* reaction RuO(Cp)* → Ru(Cp)* + O* on Ru(10-11): rev-vdW-DF2 Ru-O distance in the transition state (breaking bond) 2.47 Å, magnitude of the transition state's imaginary frequency (rigid slab) 130 cm-1, net Bader charge on the adsorbate in the transition state -0.59 e, zero-point correction to the forward barrier -0.02 eV